Relaxed structures from a DFT study of As on In's site near the interface of HfO2 on In-terminated InAs(001)

They can include metastable forms and reference structures, such as a clean host or a free molecule. Learned potentials proposed many of the starting structures, and made any amorphous part.

A periodic cell (As41H2Hf42In47O95), relaxed in r2SCAN:
227
Lattice="12.2171 0 0 0 12.2171 0 -0.5656 0.4822 28.2393" pbc="T T T"
In 5.879 9.48 0.036
In 5.906 3.191 0.217
In 11.778 3.084 0.279
In 8.759 6.884 0.408
In 9.291 11.914 0.452
As 2.685 0.072 0.714
In 2.726 6.575 0.751
As 7.458 4.952 1.639
As 10.766 8.013 1.616
As 1.179 4.695 1.736
As 7.389 10.774 1.8
As 10.422 1.587 1.868
As 4.553 7.996 1.872
As 1.413 10.658 2.044
As 5.294 2.359 2.577
In 2.918 3.212 3.142
In 8.813 3.287 3.273
In 11.922 6.282 3.273
In 9.083 9.268 3.26
In 6.012 0.079 3.438
In 12.085 0.112 3.399
In 5.978 6.283 3.365
In 2.984 9.264 3.571
As 1.409 1.734 4.797
As 10.456 4.721 4.82
As 4.333 4.808 4.836
As 1.33 7.692 4.881
As 7.528 7.824 4.857
As 10.504 10.834 4.882
As 7.566 1.641 4.959
As 4.479 10.861 5.01
In 5.914 3.237 6.282
In 12.078 3.244 6.329
In 2.877 0.215 6.399
In 8.987 6.258 6.392
In 12.061 9.294 6.364
In 9.089 0.168 6.487
In 2.893 6.273 6.456
In 6.046 9.323 6.463
As 10.635 1.705 7.941
As 4.397 1.752 7.904
As 7.413 4.754 7.886
As 4.441 7.817 7.938
As 10.529 7.778 7.911
As 1.397 10.815 7.887
As 1.32 4.77 7.957
As 7.551 10.844 8.011
In 9.022 3.255 9.337
In 5.901 0.17 9.388
In -0.125 12.305 9.428
In 2.859 3.246 9.458
In -0.181 6.317 9.505
In 5.92 6.274 9.466
In 9.041 9.244 9.52
In 2.918 9.317 9.471
As 7.482 1.724 10.808
As 1.324 1.676 10.937
As 4.327 4.83 11.011
As 10.432 4.803 10.968
As 10.68 10.704 11
As 4.462 10.826 10.98
As 1.363 7.844 11.056
As 7.439 7.762 11.051
In 8.966 12.265 12.182
In 6.01 3.307 12.315
In 11.944 3.198 12.384
In 2.866 12.355 12.395
In 2.812 6.33 12.648
In 8.945 6.269 12.622
In 5.98 9.339 12.607
In 0.005 9.354 12.78
As 4.526 1.678 13.685
As 10.231 1.697 13.73
As 7.743 10.804 13.941
As 1.254 4.592 14.025
As 7.339 4.699 14.14
As 10.59 7.662 14.18
As 4.306 7.957 14.183
As 1.531 11.068 14.247
In 6.014 12.345 15.13
In 3.098 3.16 15.236
In 11.823 0.428 15.3
In 8.518 2.733 15.487
In 11.529 5.544 15.509
In 5.591 6.098 15.504
In 9.402 9.437 15.711
In 3.228 9.721 15.945
O 11.07 10.793 16.02
O 10.075 4.141 16.119
O 3.916 4.902 16.077
O 5.148 10.81 16.234
O 6.672 1.695 16.457
O 2.73 1.706 16.616
O -0.152 1.999 16.78
H 8.204 9.307 16.942
O 9.408 1.707 17.17
O 1.558 9.248 17.303
O 8.409 6.533 17.644
O 10.883 8.352 17.57
O 11.776 5.368 17.686
O 5.596 6.342 17.661
Hf -0.275 10.112 17.718
Hf 10.698 3.224 17.815
O 4.112 9.048 17.821
Hf 1.446 1.692 18.018
Hf 3.856 5.286 18.084
Hf 5.654 10.364 18.189
Hf 5.815 1.809 18.276
O 4.678 3.358 18.324
O 0.783 11.938 18.272
Hf 10.218 6.716 18.483
O 7.504 11.404 18.502
O 4.879 12.284 18.513
O 2.262 3.915 18.555
O 10.095 10.892 18.579
O 2.282 6.541 18.703
Hf 9.056 0.497 18.772
Hf 7.064 6.816 18.994
O 6.896 8.89 18.98
O 9.722 4.591 19.14
Hf 2.554 8.678 19.083
O 0.091 3.09 19.196
O 7.529 2.024 19.267
Hf 0.747 5.161 19.432
O 10.008 2.12 19.633
O 2.574 1.282 19.682
O 0.45 9.615 19.657
Hf 8.62 9.964 19.696
O 2.886 10.588 19.767
O 8.997 7.767 19.851
O 11.735 6.86 19.957
O 4.335 5.114 20.066
O 7.204 5.074 20.076
O 4.313 7.929 20.217
Hf 3.435 3.217 20.253
Hf 8.446 3.5 20.306
O 5.323 10.452 20.267
O 5.016 1.897 20.45
Hf 1.207 11.512 20.388
Hf 4.217 12.124 20.479
O 11.71 12.53 20.546
O 8.974 11.841 20.698
O 2.112 4.919 20.986
Hf 11.522 2.373 21.09
O 1.808 7.862 21.116
Hf -0.091 8.416 21.245
O 10.193 9.533 21.198
O -0.321 4.539 21.383
Hf 3.426 6.519 21.42
O 6.845 7.317 21.461
Hf 5.578 8.915 21.541
O 7.642 9.773 21.715
O 1.225 2.527 21.802
O 2.618 12.185 21.838
O 5.78 12.342 21.921
O 9.69 3.234 21.977
O 6.944 3.288 22.035
O 8.84 5.856 22.036
Hf 8.848 7.965 21.993
Hf 10.531 11.514 22.045
O 0.373 10.45 22.133
O 3.706 2.93 22.309
Hf 6.862 5.309 22.293
O 4.965 5.63 22.511
Hf 5.483 1.963 22.605
O 10.825 7.437 22.619
O 11.155 1.169 22.686
Hf 10.52 5.091 22.793
O 4.198 8.065 22.828
Hf 1.376 4.486 22.872
Hf 2.294 1.472 23.239
Hf 7.128 11.402 23.184
O 2.695 5.892 23.322
O 5.549 10.114 23.305
O 8.991 12.275 23.337
O 0.038 5.64 23.832
Hf 9.763 1.94 23.93
O 8.588 8.049 23.959
O 10.775 10.587 23.962
O 4.059 1.038 24.108
O 6.675 1.065 24.1
O 11.055 3.495 24.119
O 1.767 3.181 24.316
O 6.809 5.391 24.328
Hf 0.667 10.559 24.307
O 0.957 12.614 24.297
Hf 4.52 6.179 24.422
Hf 4.221 9.275 24.626
O 9.793 5.715 24.659
O 0.366 8.55 24.655
O 2.686 10.586 24.734
Hf 10.579 7.803 24.78
O 8.353 3.03 24.887
O 7.763 10.549 24.985
O 5.738 7.859 25.125
O 3.165 7.648 25.273
O 4.116 4.558 25.4
O 10.583 0.956 25.476
Hf 11.551 4.773 25.693
Hf 7.516 8.578 25.707
Hf 9.669 11.196 25.675
Hf 8.178 4.894 25.842
Hf 6.971 1.808 25.959
O 9.726 9.115 26.024
Hf 3.808 12.305 26.034
Hf 1.315 7.344 26.081
Hf 0.314 1.033 26.187
O 1.314 5.295 26.19
O 11.501 6.79 26.233
O -0.013 11.075 26.175
O 2.37 1.551 26.281
Hf 2.549 3.682 26.282
O 4.861 10.444 26.252
O 8.119 6.767 26.59
O 8.213 0.503 26.653
O 5.244 1.217 26.73
O 0.106 3.062 26.718
O 6.866 3.643 26.926
O 9.963 4.43 26.983
H 2.846 6.666 27.411
O 1.012 8.479 27.687
O 7.047 8.915 27.66
O 10.062 11.169 27.696
O 3.032 11.684 27.872
O 3.379 3.962 27.989
O 0.53 0.729 28.129
In -0.359 10.093 28.142

A periodic cell (As41H2Hf42In47O95), relaxed in r2SCAN:
227
Lattice="12.2171 0 0 0 12.2171 0 -0.5656 0.4822 28.2393" pbc="T T T"
In 5.982 9.664 0.063
In 11.823 2.833 0.245
In 5.89 3.141 0.245
In 9.898 12.204 0.288
In 8.698 6.847 0.431
As 2.892 0.259 0.633
In 2.796 6.558 0.787
As 10.733 7.979 1.626
As 7.642 11.062 1.617
As 1.224 4.644 1.689
As 7.348 4.891 1.713
As 4.567 8.116 1.841
As 4.545 1.518 2.011
As 1.462 10.928 1.959
As 10.358 1.797 2.115
In 2.898 3.249 3.228
In 11.968 6.244 3.221
In 9.05 9.398 3.154
In 12.075 0.254 3.442
In 8.773 3.417 3.43
In 5.924 6.406 3.354
In 6.13 12.24 3.431
In 2.96 9.393 3.479
As 4.374 4.807 4.803
As 1.327 7.766 4.793
As 7.546 7.902 4.808
As 10.507 10.872 4.843
As 1.424 1.782 4.892
As 10.48 4.813 4.877
As 7.426 1.739 4.957
As 4.493 10.887 4.999
In 12.05 9.322 6.336
In 2.907 0.224 6.423
In 9.019 0.193 6.405
In 5.857 3.283 6.4
In 12.048 3.275 6.38
In 2.842 6.29 6.372
In 8.979 6.356 6.391
In 6.014 9.319 6.448
As 10.562 1.706 7.907
As 7.421 4.82 7.891
As 4.412 7.791 7.899
As 10.529 7.836 7.922
As 1.391 10.826 7.875
As 4.363 1.772 7.97
As 1.312 4.817 7.955
As 7.52 10.869 7.978
In 9.003 3.281 9.339
In 5.901 0.182 9.408
In 2.908 9.312 9.449
In -0.158 12.322 9.395
In 2.824 3.29 9.489
In 5.898 6.301 9.478
In 12.023 6.355 9.511
In 9.025 9.297 9.514
As 7.475 1.746 10.817
As 1.285 1.689 10.924
As 10.425 4.822 10.963
As 4.317 4.853 11.029
As 7.429 7.797 11.043
As 10.671 10.733 10.999
As 4.446 10.825 10.969
As 1.359 7.863 11.062
In 8.952 12.279 12.195
In 5.996 3.319 12.33
In 11.924 3.212 12.393
In 2.845 12.365 12.377
In 8.928 6.287 12.615
In 5.974 9.363 12.617
In 2.799 6.348 12.666
In -0.004 9.374 12.783
As 4.512 1.676 13.682
As 10.223 1.705 13.741
As 1.25 4.594 14.03
As 7.751 10.803 13.954
As 7.343 4.705 14.143
As 10.588 7.662 14.175
As 4.304 7.971 14.189
As 1.524 11.082 14.247
In 6.014 12.347 15.127
In 3.094 3.159 15.247
In 11.815 0.434 15.311
In 8.513 2.726 15.504
In 11.52 5.539 15.513
In 5.594 6.106 15.501
In 9.43 9.407 15.759
In 3.227 9.732 15.953
O 11.075 10.797 16.037
O 10.068 4.136 16.13
O 3.918 4.909 16.067
O 5.149 10.815 16.236
O 6.68 1.699 16.451
O 2.732 1.699 16.621
O -0.144 2.003 16.783
H 8.171 9.316 16.931
O 9.42 1.69 17.18
O 1.558 9.254 17.308
O 8.414 6.532 17.647
O 10.873 8.356 17.559
O 11.779 5.366 17.685
O 5.601 6.349 17.654
Hf -0.267 10.124 17.738
Hf 10.702 3.218 17.823
O 4.113 9.054 17.822
Hf 1.45 1.684 18.029
Hf 3.856 5.296 18.076
Hf 5.658 10.367 18.194
Hf 5.827 1.812 18.28
O 4.694 3.366 18.314
O 0.783 11.937 18.284
O 2.271 3.921 18.544
Hf 10.222 6.715 18.488
O 7.51 11.403 18.526
O 4.884 12.288 18.508
O 10.096 10.881 18.599
O 2.281 6.545 18.695
Hf 9.068 0.491 18.794
Hf 7.065 6.809 18.998
O 6.893 8.887 18.997
O 9.732 4.591 19.144
Hf 2.557 8.679 19.087
O 0.102 3.084 19.201
O 7.543 2.027 19.268
Hf 0.754 5.158 19.431
O 10.014 2.121 19.636
O 2.588 1.306 19.691
O 0.451 9.606 19.672
Hf 8.616 9.96 19.719
O 2.882 10.597 19.76
O 9 7.766 19.851
O 11.741 6.859 19.958
O 4.349 5.129 20.054
O 7.209 5.071 20.075
Hf 3.468 3.222 20.235
O 4.313 7.927 20.206
Hf 8.45 3.507 20.314
O 5.316 10.456 20.265
O 5.042 1.898 20.434
Hf 1.205 11.492 20.429
Hf 4.214 12.132 20.476
O 11.714 12.508 20.555
O 8.987 11.836 20.729
O 2.125 4.901 20.978
Hf 11.519 2.366 21.093
O 1.817 7.851 21.115
O 10.196 9.517 21.224
Hf -0.08 8.405 21.262
O -0.32 4.533 21.388
Hf 3.439 6.513 21.421
O 6.849 7.302 21.464
Hf 5.579 8.905 21.526
O 7.64 9.761 21.713
O 2.622 12.182 21.844
O 1.189 2.501 21.856
O 5.781 12.347 21.913
O 9.693 3.23 21.985
O 6.949 3.288 22.039
O 8.856 5.836 22.034
Hf 8.853 7.941 21.998
Hf 10.548 11.482 22.077
O 0.377 10.436 22.16
O 3.703 2.913 22.281
Hf 6.873 5.304 22.325
O 4.969 5.612 22.527
Hf 5.482 1.964 22.607
O 10.839 7.424 22.633
O 11.098 1.152 22.657
Hf 10.524 5.061 22.817
O 4.202 8.06 22.814
Hf 1.389 4.471 22.862
Hf 7.108 11.392 23.166
Hf 2.274 1.452 23.278
O 2.69 5.899 23.311
O 5.532 10.115 23.274
O 8.998 12.183 23.405
O 0.046 5.611 23.835
Hf 9.77 1.914 23.942
O 8.573 8.011 23.951
O 10.82 10.557 24.044
O 4.08 1.045 24.097
O 6.691 1.053 24.098
O 11.053 3.468 24.154
O 0.868 0.421 24.268
O 1.848 3.198 24.305
O 6.855 5.359 24.345
Hf 4.485 6.172 24.431
Hf 0.71 10.608 24.385
Hf 4.242 9.277 24.623
O 9.813 5.711 24.685
O 0.375 8.58 24.715
O 2.737 10.636 24.7
Hf 10.597 7.792 24.776
O 8.35 3.01 24.883
O 7.675 10.5 24.991
O 5.73 7.834 25.106
O 3.154 7.675 25.265
O 10.609 0.86 25.4
O 4.109 4.568 25.42
Hf 9.552 11.141 25.611
Hf 11.602 4.781 25.715
Hf 7.506 8.513 25.725
Hf 8.217 4.851 25.862
Hf 7.006 1.797 25.967
O 9.659 9.058 25.987
Hf 3.849 12.309 26.002
Hf 1.33 7.375 26.123
O 2.338 1.457 26.248
O 1.376 5.351 26.171
O 11.518 6.793 26.25
O 4.877 10.452 26.24
Hf 0.226 1.024 26.308
Hf 2.515 3.661 26.284
O 0.308 11.139 26.353
O 8.29 0.517 26.64
O 8.092 6.704 26.642
O 5.251 1.272 26.696
O 0.321 3.137 26.666
O 6.904 3.61 26.983
O 10.022 4.313 26.963
H 2.906 6.696 27.43
O 10.05 10.986 27.596
O 7.006 8.866 27.672
O 1.03 8.463 27.767
O 11.399 1.182 28.01
O 3.381 3.936 27.989
O 3.352 11.796 28.005
In -0.343 10.052 28.181

A periodic cell (As41H2Hf42In47O95), relaxed in r2SCAN:
227
Lattice="12.2171 0 0 0 12.2171 0 -0.5656 0.4822 28.2393" pbc="T T T"
O 1.538 0.182 0.058
In 5.93 3.238 0.242
In 11.827 3.152 0.314
In 8.61 6.801 0.409
In 9.319 11.902 0.425
In 2.759 6.58 0.746
As 2.944 11.776 0.916
As 10.617 7.908 1.58
As 4.453 1.558 1.729
As 10.422 1.617 1.823
As 1.206 4.732 1.776
As 7.349 4.867 1.752
As 7.375 10.831 1.78
As 4.518 8.091 1.859
As 0.566 10.053 2.443
In 2.908 3.175 3.162
In 9.039 9.271 3.238
In 8.869 3.277 3.283
In 11.881 6.306 3.285
In 12.061 0.147 3.36
In 5.917 0.172 3.373
In 5.872 6.353 3.37
In 2.84 9.366 3.479
As 1.37 1.739 4.809
As 4.314 4.749 4.793
As 10.435 4.73 4.839
As 7.47 7.834 4.849
As 7.426 1.713 4.871
As 1.306 7.671 4.891
As 4.42 10.88 4.943
As 10.407 10.881 4.869
In 5.857 3.248 6.342
In 12.016 3.215 6.344
In 11.987 9.3 6.304
In 8.904 0.135 6.42
In 2.833 0.193 6.384
In 2.788 6.181 6.429
In 8.929 6.266 6.382
In 5.933 9.31 6.423
As 4.332 1.739 7.914
As 10.499 1.667 7.875
As 7.372 4.768 7.899
As 4.359 7.757 7.888
As 10.48 7.787 7.893
As 1.332 10.803 7.858
As 1.25 4.721 7.987
As 7.427 10.826 7.998
In 8.977 3.246 9.336
In 5.834 0.167 9.408
In 2.858 9.292 9.427
In 12.008 12.304 9.373
In 2.812 3.229 9.486
In 5.862 6.287 9.465
In 11.981 6.325 9.495
In 8.983 9.256 9.489
As 7.438 1.717 10.81
As 1.25 1.65 10.919
As 4.29 4.828 11.017
As 10.391 4.8 10.963
As 1.32 7.84 11.048
As 7.398 7.77 11.04
As 10.632 10.702 10.978
As 4.395 10.799 10.965
In 8.934 12.263 12.181
In 5.983 3.311 12.321
In 11.908 3.198 12.382
In 2.81 12.341 12.38
In 2.776 6.336 12.646
In 8.908 6.275 12.614
In 5.944 9.347 12.599
In -0.03 9.361 12.767
As 4.486 1.67 13.665
As 10.208 1.688 13.736
As 7.716 10.801 13.939
As 1.229 4.59 14.021
As 7.33 4.691 14.143
As 10.561 7.666 14.177
As 4.281 7.96 14.182
As 1.503 11.063 14.253
In 5.998 12.364 15.118
In 3.086 3.168 15.23
In 11.812 0.439 15.312
In 8.519 2.727 15.505
In 11.513 5.551 15.512
In 5.585 6.104 15.49
In 9.4 9.447 15.72
In 3.234 9.736 15.949
O 11.055 10.811 16.048
O 10.069 4.142 16.135
O 3.911 4.909 16.07
O 5.152 10.827 16.236
O 6.683 1.703 16.452
O 2.734 1.716 16.615
O -0.143 2.014 16.785
H 8.202 9.343 16.957
O 9.422 1.702 17.197
O 1.571 9.267 17.314
O 10.896 8.368 17.573
O 11.79 5.38 17.688
O 5.615 6.347 17.651
O 8.434 6.551 17.65
Hf -0.265 10.127 17.734
Hf 10.71 3.233 17.828
O 4.131 9.069 17.822
Hf 1.457 1.706 18.022
Hf 3.871 5.296 18.076
Hf 5.68 10.379 18.186
Hf 5.842 1.826 18.282
O 4.695 3.368 18.313
O 0.792 11.955 18.282
Hf 10.241 6.732 18.495
O 7.53 11.415 18.539
O 4.904 12.3 18.511
O 2.277 3.927 18.556
O 10.12 10.909 18.628
O 2.302 6.554 18.704
Hf 9.082 0.508 18.811
Hf 7.079 6.822 18.99
O 6.912 8.898 19.001
Hf 2.576 8.692 19.084
O 0.108 3.101 19.208
O 9.752 4.607 19.154
O 7.554 2.041 19.28
Hf 0.765 5.175 19.437
O 2.59 1.294 19.683
O 10.031 2.136 19.652
O 0.465 9.633 19.671
Hf 8.639 9.972 19.725
O 2.902 10.603 19.773
O 9.028 7.791 19.858
O 11.765 6.881 19.964
O 4.361 5.122 20.056
O 7.237 5.087 20.073
Hf 3.454 3.233 20.248
O 4.347 7.93 20.194
Hf 8.481 3.512 20.329
O 5.338 10.467 20.256
O 5.035 1.913 20.439
Hf 1.226 11.53 20.395
Hf 4.236 12.138 20.476
O 11.721 12.54 20.564
O 8.988 11.86 20.767
O 2.141 4.933 20.987
Hf 11.542 2.39 21.108
O 1.843 7.88 21.114
O 10.226 9.546 21.235
Hf -0.056 8.433 21.26
O -0.284 4.56 21.391
Hf 3.46 6.531 21.408
O 6.884 7.322 21.461
Hf 5.617 8.924 21.512
O 7.678 9.773 21.708
O 1.248 2.544 21.817
O 2.636 12.208 21.843
O 5.83 12.363 21.89
O 9.745 3.248 21.991
O 6.98 3.304 22.018
O 8.882 5.857 22.035
Hf 8.887 7.964 22.006
Hf 10.578 11.52 22.079
O 0.408 10.474 22.151
O 3.733 2.947 22.3
Hf 6.899 5.323 22.287
O 5 5.643 22.501
Hf 5.519 1.981 22.581
O 10.865 7.442 22.632
O 11.215 1.171 22.714
Hf 10.558 5.096 22.806
O 4.232 8.085 22.793
Hf 1.413 4.504 22.88
Hf 7.179 11.425 23.148
Hf 2.313 1.496 23.245
O 2.733 5.913 23.319
O 5.596 10.14 23.257
O 9.065 12.268 23.451
O 0.082 5.659 23.845
Hf 9.913 1.914 24.049
O 8.628 8.043 23.969
O 10.856 10.608 24.015
O 4.111 1.05 24.058
O 6.71 1.081 24.073
O 11.149 3.504 24.131
O 1.83 3.207 24.327
O 6.857 5.365 24.318
Hf 0.737 10.584 24.347
O 1.025 0.435 24.385
Hf 4.553 6.178 24.412
Hf 4.279 9.279 24.577
O 9.841 5.714 24.672
O 0.409 8.572 24.669
O 2.76 10.602 24.686
Hf 10.624 7.809 24.791
O 8.439 3.026 24.882
O 7.777 10.54 24.959
O 5.788 7.847 25.061
O 3.218 7.66 25.262
O 4.176 4.539 25.369
O 10.727 0.932 25.569
Hf 9.661 11.202 25.646
Hf 11.614 4.764 25.712
Hf 7.526 8.585 25.71
Hf 8.222 4.894 25.83
Hf 7.037 1.834 25.926
Hf 3.933 12.324 25.94
O 9.744 9.124 26.023
Hf 1.368 7.34 26.071
O 4.988 10.467 26.135
O 1.365 5.285 26.192
O 11.551 6.785 26.232
Hf 0.485 0.979 26.345
O 2.502 1.552 26.293
Hf 2.62 3.692 26.287
O 0.204 11.075 26.269
O 8.263 0.51 26.608
O 8.096 6.748 26.588
O 5.321 1.239 26.69
O 0.186 3.022 26.79
O 6.915 3.652 26.936
O 10.023 4.431 26.983
H 2.881 6.684 27.402
O 6.973 8.88 27.647
O 1.05 8.463 27.673
O 10.113 11.194 27.655
O 3.353 11.585 27.838
O 3.441 4.153 27.967
In -0.334 10.062 28.137
In 5.284 10.057 28.226

A periodic cell (As41H2Hf42In47O95), relaxed in r2SCAN:
227
Lattice="12.2171 0 0 0 12.2171 0 -0.5656 0.4822 28.2393" pbc="T T T"
In 5.871 3.005 0.13
In 11.828 3.144 0.329
In 8.619 6.868 0.407
In 9.311 11.87 0.483
In 2.711 6.655 0.79
As 1.928 0.641 1.248
As 7.316 4.802 1.646
As 10.673 8.002 1.602
As 4.345 1.393 1.792
As 1.2 4.745 1.789
As 7.392 10.758 1.826
As 10.402 1.611 1.857
As 4.562 8.059 1.883
As 1.309 10.758 2.276
In 2.914 3.187 3.181
In 8.832 3.301 3.259
In 5.891 6.272 3.331
In 11.847 6.302 3.26
In 9.017 9.222 3.269
In 5.921 12.273 3.398
In 11.87 0.171 3.598
In 3.038 9.301 3.62
As 7.389 1.717 4.843
As 4.313 4.749 4.815
As 10.423 4.727 4.838
As 1.274 7.74 4.841
As 1.346 1.754 4.858
As 7.452 7.779 4.859
As 10.34 10.788 4.967
As 4.474 10.886 5.095
In 2.809 0.215 6.438
In 8.868 0.179 6.438
In 5.85 3.24 6.363
In 12.004 3.244 6.377
In 2.781 6.234 6.391
In 8.929 6.247 6.397
In 12.009 9.295 6.393
In 5.99 9.27 6.493
As 4.335 1.744 7.944
As 10.493 1.674 7.887
As 7.37 4.757 7.915
As 4.356 7.749 7.906
As 10.475 7.766 7.918
As 1.339 10.809 7.911
As 1.26 4.769 7.973
As 7.458 10.829 8.034
In 8.971 3.242 9.36
In 11.992 12.311 9.403
In 5.835 12.376 9.431
In 2.809 3.257 9.485
In 5.858 6.272 9.482
In 11.984 6.323 9.526
In 2.871 9.283 9.463
In 9.005 9.252 9.524
As 7.437 1.71 10.827
As 1.252 1.668 10.914
As 4.286 4.827 11.034
As 10.392 4.792 10.976
As 7.395 7.768 11.046
As 10.637 10.704 11.008
As 4.403 10.795 10.986
As 1.322 7.838 11.069
In 8.92 12.25 12.207
In 5.979 3.305 12.333
In 11.909 3.194 12.399
In 2.81 12.352 12.379
In 8.904 6.271 12.62
In 5.958 9.35 12.624
In 2.778 6.333 12.669
In -0.02 9.365 12.793
As 4.491 1.662 13.671
As 10.207 1.684 13.737
As 1.238 4.581 14.03
As 7.731 10.781 13.972
As 7.324 4.695 14.144
As 10.57 7.652 14.169
As 4.29 7.955 14.187
As 1.513 11.07 14.253
In 6.006 12.354 15.124
In 3.101 3.166 15.238
In 11.809 0.428 15.312
In 8.517 2.736 15.499
In 11.521 5.546 15.512
In 5.589 6.105 15.512
In 9.439 9.388 15.778
In 3.238 9.725 15.95
O 11.085 10.778 16.017
O 10.073 4.143 16.125
O 3.917 4.906 16.076
O 5.14 10.824 16.232
O 6.678 1.704 16.446
O 2.741 1.708 16.61
O -0.142 1.997 16.781
H 8.173 9.302 16.941
O 9.422 1.713 17.172
O 1.58 9.242 17.299
O 8.428 6.535 17.649
O 10.884 8.353 17.552
O 11.79 5.37 17.681
O 5.619 6.332 17.665
Hf -0.245 10.118 17.723
Hf 10.711 3.228 17.823
O 4.139 9.049 17.813
Hf 1.462 1.694 18.015
Hf 3.878 5.276 18.093
Hf 5.68 10.369 18.184
Hf 5.838 1.817 18.28
O 4.693 3.355 18.312
O 0.808 11.933 18.251
Hf 10.233 6.713 18.491
O 7.532 11.398 18.485
O 4.909 12.291 18.513
O 2.28 3.909 18.562
O 10.122 10.888 18.564
O 2.301 6.536 18.693
Hf 9.08 0.492 18.771
Hf 7.083 6.811 19.006
O 6.913 8.886 18.993
Hf 2.586 8.675 19.083
O 0.112 3.095 19.19
O 9.749 4.595 19.15
O 7.553 2.025 19.272
Hf 0.772 5.17 19.429
O 10.035 2.12 19.638
O 2.582 1.253 19.677
O 0.481 9.621 19.651
Hf 8.648 9.956 19.696
O 2.923 10.583 19.768
O 9.026 7.766 19.855
O 11.761 6.865 19.956
O 4.355 5.097 20.073
O 7.238 5.069 20.082
O 4.349 7.914 20.188
Hf 3.431 3.212 20.275
Hf 8.474 3.492 20.323
O 5.362 10.463 20.253
Hf 1.254 11.527 20.378
O 5.02 1.907 20.455
Hf 4.26 12.129 20.486
O 11.749 12.535 20.529
O 9.011 11.836 20.673
O 2.131 4.945 20.986
Hf 11.572 2.377 21.087
O 1.842 7.868 21.102
Hf -0.061 8.421 21.242
O 10.239 9.536 21.185
O -0.285 4.538 21.393
Hf 3.464 6.525 21.419
O 6.89 7.311 21.454
Hf 5.625 8.912 21.507
O 7.694 9.771 21.695
O 1.298 2.537 21.777
O 2.667 12.186 21.845
O 5.842 12.369 21.912
O 9.74 3.234 21.986
O 6.999 3.295 22.044
Hf 8.885 7.973 22.012
Hf 10.563 11.523 22.027
O 8.882 5.86 22.052
O 0.422 10.454 22.121
O 3.741 2.979 22.319
Hf 6.905 5.314 22.306
O 5.008 5.649 22.519
Hf 5.517 1.972 22.625
O 10.862 7.451 22.636
O 11.229 1.173 22.683
Hf 10.566 5.101 22.809
O 4.223 8.077 22.79
Hf 1.418 4.486 22.875
Hf 2.378 1.479 23.249
O 5.595 10.118 23.221
Hf 7.172 11.421 23.192
O 2.73 5.898 23.324
O 9.026 12.324 23.257
O 0.085 5.643 23.837
Hf 9.815 1.949 23.902
O 10.789 10.589 23.93
O 8.605 8.059 23.975
O 4.151 1.095 24.063
O 6.74 1.075 24.124
O 11.103 3.509 24.134
O 1.77 3.167 24.334
O 6.868 5.369 24.336
Hf 0.707 10.553 24.264
O 1.01 12.615 24.272
Hf 4.539 6.202 24.424
Hf 4.267 9.316 24.571
O 9.846 5.734 24.685
O 0.387 8.561 24.664
Hf 10.594 7.822 24.809
O 2.687 10.556 24.78
O 8.438 3.05 24.91
O 7.861 10.58 24.954
O 5.774 7.852 25.058
O 3.203 7.668 25.284
O 4.163 4.568 25.409
O 10.643 0.974 25.455
Hf 11.608 4.78 25.709
Hf 7.49 8.653 25.708
Hf 9.774 11.2 25.707
Hf 8.22 4.931 25.852
Hf 7.089 1.838 25.959
O 9.734 9.127 26.05
O 5.144 10.493 25.977
Hf 0.407 1.051 26.121
Hf 1.352 7.384 26.099
O -0.062 11.091 26.096
O 1.365 5.309 26.189
O 11.555 6.801 26.245
Hf 3.963 12.325 26.182
O 2.461 1.534 26.282
Hf 2.6 3.693 26.27
O 8.099 6.803 26.596
O 8.271 0.481 26.681
O 5.314 1.456 26.779
O 0.174 3.027 26.781
O 6.96 3.67 26.961
O 10.035 4.458 27.01
H 2.824 6.704 27.457
O 1.042 8.576 27.695
O 6.943 8.922 27.664
O 10.162 11.198 27.75
O 3.69 11.522 27.914
O 3.377 4.031 28.002
O 0.732 12.6 27.992
In -0.153 10.311 28.142
In 5.232 10.135 28.207
